{"compound": "hydrogen interstitial (H_i) in amorphous In-Mg oxide with In:Mg = 5:1", "system": "q = +1, hydroxyl site: O coordinated by In (2.13 Å), In (2.14 Å), In (2.30 Å), next O 1.42 Å away from H", "method": "DFT (r2SCAN)", "remark": "a learned potential made the glass; this method's wavenumbers just missed their lab check", "ω(O-H), harmonic stretch [cm^-1]": 2309, "R_O-H [Å]": 1.035, "net Bader charge of H [e]": 0.63}